DFT results

| crystal | system | functional | remark | optical effective mass change with SOC relative to the value without SOC (undoped host, rigid bands, equal electron count) [%] |
|---|---|---|---|---|
| hexagonal wurtzite CdS (P6₃mc) containing 5.5×10²⁰ Ga per cm³ on Cd sites, 2.78% of them | periodic array of neutral dopants, at the undoped r2SCAN+rVV10 lattice | r²SCAN | the same calculation in HSE06 missed its lab check | 0.0 |